1. potassium–xenon neutral-atom pair in isolation, lowest state identified, atoms colliding head-on, vs. initial relative kinetic energy: scalar-relativistic MP2 (remark: not checked against measurements) classical turning point at 1 eV 2.696 Å, classical turning point at 3 eV 2.351 Å, classical turning point at 10 eV 1.961 Å, classical turning point at 30 eV 1.587 Å, classical turning point at 100 eV 1.196 Å, classical turning point at 300 eV 0.882 Å
2. zirconium–platinum neutral-atom pair in isolation, lowest state identified, atoms colliding head-on, vs. initial relative kinetic energy: scalar-relativistic r²SCAN (remark: not checked against measurements) classical turning point at 300 eV 0.954 Å, classical turning point at 1000 eV 0.720 Å, classical turning point at 3000 eV 0.527 Å
3. helium–argon neutral-atom pair in isolation, lowest state identified, atoms colliding head-on, vs. initial relative kinetic energy: scalar-relativistic r²SCAN (remark: this method missed its lab check on noble gases' repulsion below 80 eV) classical turning point at 1 eV 1.882 Å, classical turning point at 3 eV 1.579 Å, classical turning point at 10 eV 1.223 Å, classical turning point at 30 eV 0.859 Å, classical turning point at 100 eV 0.548 Å, classical turning point at 300 eV 0.3589 Å
4. an isolated pair of neutral Ge and Sr atoms, lowest electronic state found, head-on collision, by centre-of-mass energy: scalar-relativistic ωB97M-V (remark: not checked against measurements) classical turning point at 1000 eV 0.614 Å, classical turning point at 3000 eV 0.4298 Å
5. titanium–tellurium neutral-atom pair in isolation, lowest state identified, atoms colliding head-on, vs. initial relative kinetic energy: scalar-relativistic LDA (remark: not checked against measurements) classical turning point at 1000 eV 0.609 Å, classical turning point at 3000 eV 0.4245 Å
6. vanadium–tungsten neutral-atom pair in isolation, lowest state identified, atoms colliding head-on, vs. initial relative kinetic energy: scalar-relativistic PBE0 (remark: not checked against measurements) classical turning point at 300 eV 0.835 Å, classical turning point at 1000 eV 0.625 Å, classical turning point at 3000 eV 0.4497 Å
7. an isolated pair of neutral Ge and Tl atoms, lowest electronic state found, head-on collision, by centre-of-mass energy: scalar-relativistic r²SCAN (remark: not checked against measurements; lacks spin-orbit coupling, which matters here) classical turning point at 1 eV 1.995 Å, classical turning point at 3 eV 1.875 Å, classical turning point at 10 eV 1.663 Å, classical turning point at 30 eV 1.431 Å, classical turning point at 100 eV 1.166 Å
8. bromine–rubidium neutral-atom pair in isolation, lowest state identified, atoms colliding head-on, vs. initial relative kinetic energy: scalar-relativistic LDA (remark: not checked against measurements) classical turning point at 1000 eV 0.621 Å, classical turning point at 3000 eV 0.4377 Å
9. an isolated pair of neutral Cu and Nb atoms, lowest electronic state found, head-on collision, by centre-of-mass energy: scalar-relativistic PBE0 (remark: not checked against measurements) classical turning point at 1000 eV 0.604 Å, classical turning point at 3000 eV 0.4255 Å
10. tellurium–lead neutral-atom pair in isolation, lowest state identified, atoms colliding head-on, vs. initial relative kinetic energy: scalar-relativistic PBE0 (remark: not checked against measurements; lacks spin-orbit coupling, which matters here) classical turning point at 1 eV 2.035 Å, classical turning point at 3 eV 1.964 Å, classical turning point at 10 eV 1.805 Å, classical turning point at 30 eV 1.584 Å, classical turning point at 100 eV 1.301 Å
11. an isolated pair of neutral Ca and Ga atoms, lowest electronic state found, head-on collision, by centre-of-mass energy: scalar-relativistic CCSD(T) (remark: not checked against measurements) classical turning point at 1 eV 2.314 Å, classical turning point at 3 eV 2.007 Å, classical turning point at 10 eV 1.640 Å, classical turning point at 30 eV 1.311 Å, classical turning point at 100 eV 1.000 Å, classical turning point at 300 eV 0.737 Å
12. sulfur–nickel neutral-atom pair in isolation, lowest state identified, atoms colliding head-on, vs. initial relative kinetic energy: scalar-relativistic MP2 (remark: not checked against measurements; less sure, as one determinant describes the pair poorly) classical turning point at 300 eV 0.684 Å